First-principles data

HSE06 on r2SCAN geometries run on underdense amorphous InGaZnO4 of density 4.75 g/cm³, O atom (bonded to 2 In and 1 Ga at 1.85 to 2.12 Å), quenched sample no. 3, free of defects (remark: such values missed their lab check; a learned potential made the glass) finished: quadrupole coupling C_Q of ¹⁷O = 5.05 MHz